Simulation summary

| Crystal | Space group | Case | Functional | Remark | Result |
|---|---|---|---|---|---|
| B20 PtAl | P213 | Ir substituting for Pt, 1 in 16 | r2SCAN meta-GGA | - | lattice constant a 4.875 Å; mean distance from the doped site to its 7 nearest neighbours 2.583 Å; change in volume per atom -0.170 % |
| VCoSi | P63mc | - | r2SCAN-L | - | density of states within about 0.2 eV of the Fermi level 0.299 states/eV per atom |
| VPt3 | Pm-3m | Ge substituting for V, 1 in 8 | GGA-PBEsol | doubtful | net spin moment of the cell 8.521 μB |
| MgVO3 (magnesium vanadium oxide) | Cmcm | - | BEEF-vdW | - | calculated widest gap near the Fermi level 2.183 eV; calculated gap between filled and empty levels 1.240 eV |
| La2Fe2Al2C (lanthanum iron aluminum carbide) | C2/m | - | MACE-MPA-0 (machine-learned potential) | doubtful: it relaxed to a cell whose proportions differ from the given one's by over 8% | shear modulus (Hill average) 25.80 GPa; Young's modulus (Hill average) 68.86 GPa; Poisson's ratio (Hill average) 0.334; longitudinal speed of sound in a polycrystal 4.215 km/s; transverse speed of sound in a polycrystal 2.102 km/s; elastic Debye temperature 265.5 K |
| Lu2S2Te | Immm | (010) face, d_slab = 10.4 Å | r2SCAN+D3(BJ)-ATM+SOC | - | electron affinity 3.41 eV |
| Ga2Ir4Ca4SiGe | I4mm | - | DFT-LDA | doubtful: it includes the strain energy of another functional's geometry | energy of formation -0.68 eV per atom |
| intermetallic Pt8ZnIn5Ga2 | Amm2 | - | r2SCAN meta-GGA | - | density of states within about 0.4 eV of the Fermi level 0.309 states/eV per atom |
| Al3Ga5TeSe7 | P3m1 | bromine substitutional on selenium (site 3 of 7), on 1 of 21 sublattice sites | r2SCAN+D3(BJ)-ATM | doubtful: the moment doesn't fit the electron count, so bands are partly filled on this k-mesh | calculated widest gap near the Fermi level 0.454 eV; calculated gap between filled and empty levels 0.000 eV |
| intermetallic Ba2Au3 | Cmcm | - | r2SCAN meta-GGA | - | density of states within about 0.4 eV of the Fermi level 0.478 states/eV per atom |
| Sn2MnSbO8 | Cmmm | - | PBEsol+DMFT | - | largest lasting moment of a d shell in the paramagnet 3.923 μB; largest instantaneous moment of a d shell 3.995 μB |
| HfRh3B (hafnium rhodium boride) | Pm-3m | scandium substitutional on hafnium, on 1 of 7 sublattice sites | r2SCAN meta-GGA | - | lattice constant a 4.096 Å; mean distance from the doped site to its 12 nearest neighbours 2.930 Å; change in volume per atom -0.039 % |
| intermetallic Ir2Ni | - | (001) film, t_film ≈ 12 Å, surface ∥ parent {110}_cubic, outermost Ir → Cu | rev-vdW-DF2 | - | density of states within about 0.2 eV of the Fermi level 1.261 states/eV per atom |
| Mo3CrC4 (molybdenum chromium carbide) | Imm2 | (100) face, d_slab = 5.7 Å | r2SCAN meta-GGA | - | density of states within about 0.2 eV of the Fermi level 0.555 states/eV per atom |
| Zn3InFeO6 | R3m | neutral Cu interstitial, 33-atom cell | HSE06 hybrid DFT | not the ground state | density of states within about 0.4 eV of the Fermi level 0.040 states/eV per atom; spin polarisation near the Fermi level -36.79 %; net spin moment of the cell 10.22 μB; largest spin moment on one atom 3.757 μB |
| ThIn2PbTe4 | P2/m | Cd substituting for In (site 1 of 2), 1 in 8 | MACE-MPA-0 (machine-learned potential) | - | substitution energy 0.55 eV |